DFT results

Ti(HBr)(NH)Br adsorbed on the N/Ti termination of TiN(100) by rev-vdW-DF2 => Ti-N bond length within the adsorbate 1.83 Å, N-H bond length within the adsorbate 1.02 Å
InGaZnO4 (No. 10), indium–oxygen divacancy, ordered-cation model, In site coordinated by 6 O at 2.19 Å on average and O site by 3 In and 1 Zn at 2.12 Å on average, total magnetization 1 μB (q = +2) and 2 μB (q = +1), q = +1 in a metastable geometry by r2SCAN meta-GGA (remark: one charge is never the lowest (negative U); a lower electronic state was found; one charge would lose its carrier to a band; such energies were too low in their lab check) => vertical photoionization energy (electron release from charge +1) 0.69 eV, vertical emission energy if radiative (hole capture at charge +1) 1.10 eV
hydroxylated (-111) surface of monoclinic HfO2, bearing 2.3 terminal and 2.3 bridging OH groups per square nanometre, reaction O-H* + Ir(acac)3 → O-Ir(acac)2* + Hacac (first ligand exchange), cell cross-section 1.31 nm² parallel to the surface by rev-vdW-DF2//r2SCAN+rVV10 (remark: not checked against measurements) => desorption energy of the gaseous product 1.63 eV
Ga- and Ta-codoped o-Hf0.5Zr0.5O2 (Pca2₁), Ga at 6.25% and Ta at 6.25% of the cation sublattice, zero stress, one Hf14Zr14Ga2Ta2O64 special quasirandom structure (SQS) by r2SCAN+rVV10 => volume per cation site 33.19 Å³, mean polar displacement of the anions from their fluorite sites 0.264 Å
hexafluoroacetylacetone (enol) adsorbed on bare Si0.5Ge0.5(100), with buckled dimers (p(2×2)), molecular adsorption, coverage 0.82 nm⁻² by r2SCAN+rVV10 (remark: one random arrangement of the alloy) => deformation energy of the surface 0.59 eV, deformation energy of the adsorbate 3.56 eV, interaction energy of the deformed adsorbate and surface -6.72 eV, nonlocal dispersion term of the adsorption energy -0.46 eV
initially bare MgO(100), after replacing 2.8 O per nm² by 2 Cl each, removal of one surface atom as MgCl2(g), 1.41 nm² cell by rev-vdW-DF2//r2SCAN+rVV10 (remark: not checked against measurements; a rebuilt layer, which a real surface needn't reach; an upper bound) => removal energy (at the easiest site found, with any ligands taken from the surface) 2.18 eV
HF* dissociation into F* and H* on the Si-terminated (10-11) surface of hexagonal MoSi2 by harmonic transition-state theory on optB88-vdW//rev-vdW-DF2 (remark: the same calculation in rev-vdW-DF2 missed its lab check on barriers) => log10 of the forward rate constant in s⁻¹ (200 °C) 8.2, log10 of the forward rate constant in s⁻¹ (300 °C) 8.7, log10 of the forward rate constant in s⁻¹ (400 °C) 9.1, log10 of the backward rate constant in s⁻¹ (300 °C, per site at unit coverages) -3.1, log10 of the reaction probability per collision from the gas (300 °C) -3.0
reaction Ru(chd)(CO)* → Ru(chd)* + CO* on Ru(10-15), chd: 1,3-cyclohexadiene by RPBE//rev-vdW-DF2 (remark: the top lies below the separated reactants or products) => activation barrier from the adsorbed reactant -0.03 eV
4H-SiC (P63mc), Fe on Si's site, 4H polytype, charge -1, spin 5/2, on the hexagonal site of Si, about C3v symmetry, nucleus: Si with 4 C at 1.85 to 1.90 Å, 3.08 Å from the atom with the most spin, mean of 3 alike by r2SCAN on HSE06 geometries (remark: the isotropic part lacks core polarization) => isotropic ²⁹Si hyperfine coupling a -3.36 MHz, axial ²⁹Si hyperfine coupling b (A∥ = a + 2b) -0.64 MHz
amorphous Al2O3 surface bearing 7.2 OH groups per nm², MoO2Cl2 adsorbed on a full inhibitor layer of CF3COOH (bound by CF3COOH + OH* → C2O2F3* + H2O; 3.6 per nm²), cell footprint 1.11 nm² by transition-state theory on r2SCAN+rVV10 (remark: not checked against measurements; one patch of a glass that a learned potential made; the slab has a lower form; with estimated vibrations) => Arrhenius activation energy of molecular desorption (400 °C) 0.77 eV, log10 of the prefactor of molecular desorption in s⁻¹ (400 °C) 17.7, log10 of the rate constant of molecular desorption in s⁻¹ (250 °C) 10.3, log10 of the rate constant of molecular desorption in s⁻¹ (400 °C) 12.0, log10 of the rate constant of molecular desorption in s⁻¹ (550 °C) 13.0
gaseous Mo(cyclo[CH2CHCHCHCHCHCH])(CO)2 by ωB97X-D3(BJ) => dipole moment 3.88 D
amorphous In-Ga-O with In:Ga = 3:1, In atom (with a share of the trapped electrons; neighbours O at 2.10, 2.14, 2.19, 2.21 and 2.32 Å; nearest metal In at 3.00 Å; 2.23 Å from the defect) at an O vacancy (charge 0; the missing O was bonded to 3 In; nearest metals In at 1.8 Å, In at 2.2 Å, In at 2.3 Å, In at 2.8 Å and Ga at 3.8 Å) by LAK on r2SCAN geometries (remark: such values missed their lab check, which had only other elements; a learned potential made the glass) => quadrupole coupling C_Q of ¹¹⁵In -159 MHz, field-gradient asymmetry η 0.51